DFT results

Q: What does AM05 give for monoclinic Ga<sub>2</sub>Al<sub>2</sub>N<sub>2</sub>AsP (Pm) (remark: doubtful: it includes the strain energy of another functional's geometry)?
A: The ΔE<sub>mix</sub> vs. R3m GaAlNP and R3m GaAlNAs is 4.234 meV atom⁻¹.